Computed values

LuWO4 (space group I41/a, tetragonal) | r2SCAN+U | in-plane (ab) electron effective mass 5.7 m_0 | effective electron mass in the c direction 7.4 m_0
Ca4PbPo5 (space group I4/mmm, tetragonal) | r2SCAN+rVV10 | in-plane (ab) electron effective mass 0.099 m_0
Li2P2Se6 (space group C2/m, monoclinic) | r²SCAN | CB effective mass me* at 9° from the a* direction 1.0 m_0 | me* along b 1.1 m_0 | me* (9° from [001]) 4.6 m_0
Rb2Cr2TiSe6 (space group C2/m) | r2SCAN+rVV10 | electron effective mass along [100] 1.7 m_0 | me* along b 1.8 m_0 | me* (⊥ ab) 12 m_0
C14H16N2O6S2 (space group P21/c) | r2SCAN+rVV10 | me* along b 3.9 m_0
KB3SeO7 (space group P21/c, monoclinic) | r²SCAN | electron mass 3° off the a-axis 2.9 m_0 | electron mass 3° off the ab-plane normal 38 m_0
Cs3Ac3PuS8 (space group R-3m) | r2SCAN+rVV10 | in-plane (ab) electron effective mass 14 m_0
CaAuF4 (space group I4/mcm) | r²SCAN | effective electron mass in the c direction 19 m_0
YInO3 (space group P63/mmc, hexagonal) | r²SCAN | in-plane (ab) electron effective mass 0.36 m_0 | effective electron mass in the c direction 0.38 m_0
SnP2O6F2 (space group P-3, trigonal) | r2SCAN+rVV10 | in-plane (ab) electron effective mass 0.72 m_0 | effective electron mass in the c direction 0.83 m_0
C7H11NO3S (space group Cc, monoclinic) | r2SCAN+rVV10 | electron mass 5° off the a-axis 0.97 m_0 | electron mass 5° off the ab-plane normal 2.0 m_0 | me* along b 3.1 m_0
NaLa2GaS5 (space group Cmc21, orthorhombic) | r²SCAN | electron effective mass along [100] 0.30 m_0 | effective electron mass in the c direction 1.3 m_0 | me* along b 4.2 m_0
Bi2Ge3S6 (space group C2/m, monoclinic) | r²SCAN | me* along b 0.42 m_0 | electron mass 16° off the a-axis 0.44 m_0 | electron mass 16° off the ab-plane normal 1.1 m_0
SrTiVO5 (space group C2/c) | r2SCAN+U | me* at 11° from [10−1] 1.3 m_0 | me* along b 1.3 m_0 | me* at 6° from [101] 1.4 m_0
CaNiSiO4·H2O (space group Cc, monoclinic) | r2SCAN+U | electron mass 20° off the ab-plane normal 10 m_0 | electron mass 20° off the a-axis 20 m_0
KInSbH (space group R3m) | r2SCAN+rVV10 | in-plane (ab) electron effective mass 0.075 m_0 | effective electron mass in the c direction 0.54 m_0
BaRhPuO6 (space group P-31c, trigonal) | r²SCAN | in-plane (ab) electron effective mass 4.6 m_0
HfZr2Pt4Sb4 (space group I-42m, tetragonal) | r²SCAN | in-plane (ab) electron effective mass 0.24 m_0 | effective electron mass in the c direction 0.98 m_0
C26H8F2N4S4 (space group P-1, triclinic) | r2SCAN+rVV10 | effective electron mass along a direction 4° from [010] 0.63 m_0 | me* at 19° from [101] 3.2 m_0
Ra3Sb2S8 (space group P-3m1, trigonal) | r2SCAN+rVV10 | in-plane (ab) electron effective mass 0.36 m_0 | effective electron mass in the c direction 1.2 m_0
CuMnCl6 (space group C2/m, monoclinic) | r2SCAN+U+rVV10 | me* (8° from [001]) 2.2 m_0 | me* along b 5.4 m_0 | CB effective mass me* at 8° from the a* direction 27 m_0
MgRu2O8 (space group P1, triclinic) | r2SCAN+rVV10 | electron mass 19° off the ab-plane normal 2.5 m_0 | CB effective mass me* at 29° from the a* direction 7.0 m_0 | effective electron mass along a direction 35° from [010] 35 m_0
C16H10BrNO4 (space group P-1, triclinic) | r2SCAN+rVV10 | electron mass 8° off the a-axis 7.2 m_0 | conduction-band effective mass along the [111] axis 20 m_0
Li4Ba3As4 (space group Immm, orthorhombic) | r²SCAN | me* along b 0.20 m_0 | electron effective mass along [100] 0.65 m_0
(NH4)2C4O4 (space group P21/c, monoclinic) | r2SCAN+rVV10 | electron effective mass along [100] 2.2 m_0 | me* along b 17 m_0
ZnThN2 (space group R-3m, rhombohedral) | r²SCAN | in-plane (ab) electron effective mass 1.1 m_0 | effective electron mass in the c direction 0.62 m_0
LaAl4Cm3O12 (space group R32, rhombohedral) | r²SCAN | in-plane (ab) electron effective mass 28 m_0 | effective electron mass in the c direction 18 m_0
Rb3KAs2O5 (space group Cm, monoclinic) | r²SCAN | conduction-band effective mass along the [101] axis 0.90 m_0 | me* along b 3.8 m_0 | me* at 16° from [10−1] 3.9 m_0
RbRaNbS4 (space group P21/m, monoclinic) | r2SCAN+rVV10 | me* along b 0.83 m_0 | me* (6° from [001]) 2.1 m_0 | CB effective mass me* at 6° from the a* direction 3.2 m_0
SrSiH6 (space group R-3m, rhombohedral) | r²SCAN | in-plane (ab) electron effective mass 0.29 m_0 | effective electron mass in the c direction 0.61 m_0
C13H7Cl2FO2 (space group P21, monoclinic) | r2SCAN+rVV10 | me* along b 2.2 m_0 | electron mass 7° off the a-axis 13 m_0
C8H20N2O2Sn (space group Aea2) | r2SCAN+rVV10 | electron effective mass along [100] 1.3 m_0 | effective electron mass in the c direction 1.9 m_0 | me* along b 2.1 m_0